Calculated properties

β-Si3N4 (10-10) with surface densities of 4.5 nm⁻² for NH2 and 4.5 nm⁻² for NH, S atom (in SH; bonded to H, and to Si of the surface; donating an H bond to N) of the adsorbed product of the step NH2* + H2S → SH* + NH3, θ = 0.76 nm⁻² by r²SCAN ΔSCF on r²SCAN+rVV10 geometries (remark: not checked against measurements; the product may have lower forms) -> core-level S 2p3/2 binding-energy shift (relative to S bonded to 2 H in gaseous H2S) -4.15 eV, initial-state part of the S 2p3/2 shift (relative to S bonded to 2 H in gaseous H2S) -1.81 eV, final-state (screening) part of the S 2p3/2 shift (relative to S bonded to 2 H in gaseous H2S) -2.34 eV
clean (11-20) surface of the 4H polytype of SiC, S atom (bonded to H and C, and to Si of the surface) of intact adsorbed EtSH, θ = 0.93 nm⁻² by r²SCAN ΔSCF on r²SCAN+rVV10 geometries (remark: not checked against measurements; at best metastable, as a reacted form is lower) -> core-level S 2p3/2 binding-energy shift (relative to S bonded to H and C in gaseous EtSH) 0.56 eV, initial-state part of the S 2p3/2 shift (relative to S bonded to H and C in gaseous EtSH) 2.78 eV, final-state (screening) part of the S 2p3/2 shift (relative to S bonded to H and C in gaseous EtSH) -2.22 eV
bare diamond(100), with symmetric dimers (2×1), S atom (in C2H5S; bonded to C, and to C of the surface) of reacted EtSH (split into C2H5S (on C) and H (on C)), coverage 0.99 per nm² by HSE06 ΔSCF on r²SCAN+rVV10 geometries (remark: not checked against measurements; other products may be lower) -> core-level S 2p3/2 binding-energy shift (relative to S bonded to H and C in gaseous EtSH) -1.09 eV
bare C54-TiSi2(001), S atom (bonded to C, and to Si and Ti of the surface) of intact adsorbed COS, coverage 0.64 per nm² by PBEsol ΔSCF on r²SCAN+rVV10 geometries (remark: not checked against measurements; the thin slab distorts; the surface is metastable, as it has a lower form; partly dissociated, with a bond stretched by over 18%) -> core-level S 2p3/2 binding-energy shift (relative to S bonded to C in gaseous COS, after adding the adsorbate-free surface's work function) -4.53 eV
pristine Cu(100), S atom (in F3S, which has no bond to the surface; bonded to 3 F) of reacted SF6 (split into F3S (with no bond to the surface) and 3 × F (on Cu)), θ = 0.99 nm⁻² by r²SCAN ΔSCF on r²SCAN+rVV10 geometries (remark: not checked against measurements; other products may be lower; a charge-transfer final state, so the main line may lie higher) -> core-level S 2p3/2 binding-energy shift (relative to S bonded to 6 F in gaseous SF6, after adding the adsorbate-free surface's work function) -6.85 eV, final-state (screening) part of the S 2p3/2 shift (relative to S bonded to 6 F in gaseous SF6, after adding the adsorbate-free surface's work function) -3.88 eV
silanol-terminated SiO2 (α-cristobalite, (101) face) with 4.9 single ≡Si–OH sites per nm², S atom (in C2H6OSSb; bonded to H and Sb) of the adsorbed product of the step O-Sb(OEt)2* + H2S → O-Sb(OEt)(SH)* + EtOH (earlier: Sb(OEt)3 binds at O-H and loses OEt as EtOH), θ = 0.61 nm⁻² by PBEsol ΔSCF on r²SCAN+rVV10 geometries (remark: not checked against measurements; the product may have lower forms; less sure, as electrons probably drifted into a level that the hole pulls down) -> core-level S 2p3/2 binding-energy shift (relative to S bonded to 2 H in gaseous H2S) -1.86 eV
clean m-ZrO2(-111), S atom (in C4H9S; bonded to C, and to Zr of the surface; accepting an H bond from O) of reacted BuSH (split into C4H9S (on Zr) and H (on O)), θ = 0.75 nm⁻² by r²SCAN ΔSCF on r²SCAN+rVV10 geometries (remark: not checked against measurements; other products may be lower) -> core-level S 2p3/2 binding-energy shift (relative to S bonded to H and C in gaseous BuSH) -2.68 eV, initial-state part of the S 2p3/2 shift (relative to S bonded to H and C in gaseous BuSH) -0.45 eV, final-state (screening) part of the S 2p3/2 shift (relative to S bonded to H and C in gaseous BuSH) -2.23 eV
gaseous thionyl chloride (SOCl2), S atom (bonded to O and 2 Cl), free molecule by CCSD(T) with a fixed core hole on r²SCAN+rVV10 geometries -> core-level S 2p3/2 binding-energy shift (relative to S bonded to 2 H in gaseous H2S) 4.17 eV
bare Al(111), S atom (in F3S, which has no bond to the surface; bonded to 3 F) of reacted SF6 (split into F3S (with no bond to the surface) and 3 × F (on Al)), coverage 0.91 per nm² by PBEsol ΔSCF on r²SCAN+rVV10 geometries (remark: not checked against measurements; other products may be lower; a charge-transfer final state, so the main line may lie higher) -> core-level S 2p3/2 binding-energy shift (relative to S bonded to 6 F in gaseous SF6, after adding the adsorbate-free surface's work function) -9.05 eV